Formula	Symmetry	Case	Theory	Remark	Surface energy [J/m²]
HgZn2Se3	Imm2	(100) surface	r2SCAN	-	0.3
(11-1)-oriented Lu2WO6 surface	P2/c, No. 13	-	r2SCAN	-	1.2
(100)-oriented Ba16PrAg8Sc7O32 surface	I4/mmm, No. 139	-	r2SCAN	-	0.9
(010)-oriented MnFe14Al surface	Cmmm, No. 65	-	r2SCAN	-	2.4
Zr3N2	Fddd	(100) surface	r²SCAN+rVV10	-	1.9
Sn4OF6	P212121	(021) surface	r2SCAN	perhaps lowered by a distortion	0.2
(11-20)-oriented CdAl4As4S surface	R3m, No. 160	-	r2SCAN	-	0.8
(211)-oriented PaOs surface	Pm-3m, No. 221	-	r2SCAN	-	1.1